Within SevenNet-l3i5 (machine-learned potential), Ni3Pd [P63/mmc, #194] is found to have a volume of 12.1 Å^3/atom. HfW2Mo3N6 [P-3m1] was studied in PBEsol, where its cell length a equals 2.860 Å, its unit cell dimension c equals 17.15 Å, its crystallographic density Dx equals 12.55 g/cc, its mean NN distance equals 2.170 Å, its distance from molybdenum to the closest atom in its first coordination shell equals 2.158 Å and its maximum distance from Mo to its first-shell neighbors equals 2.195 Å. WMoO6 [Fm-3m] (-1.2% biaxial strain in the (001) plane) was studied in PET-OMAD-S (machine-learned potential), where its volume equals 13.4 Å^3/atom. In3P2As [Cm, #8] (-2% biaxial strain in the (001) plane) was studied in GFN1-xTB (tight binding), where its volume equals 26.5 Å^3/atom.